{"compound": "Si(100)-(2×1) with F-saturated dimers (1 F on each dimer Si)", "system": "one impact of a neutral 50 eV Ar atom, incident at 75° from the normal, on a line that passes 0.63 Å from F 1.5 Å above the top and 1.83 Å from F 1.5 Å above the top, slab at 0 K, at the moment of the greatest force on the projectile", "method": "PBEsol on r2SCAN geometries", "remark": "not checked against measurements; one trajectory, not a mean", "relative potential energy (reference: substrate at rest, projectile far from the surface) [eV]": 12.91}
{"compound": "pristine monoclinic HfO2(-111)", "system": "one impact of a neutral 25 eV Ne atom, perpendicular impact, aimed 0.80 Å laterally from an O atom 1.2 Å beneath the top and 1.59 Å from a Hf atom 1.2 Å beneath the top, 0 K slab, at the instant of greatest force on the projectile", "method": "r2SCAN+rVV10 on r2SCAN geometries", "remark": "not checked against measurements; one trajectory, not a mean", "relative potential energy (reference: substrate at rest, projectile far from the surface) [eV]": 10.58}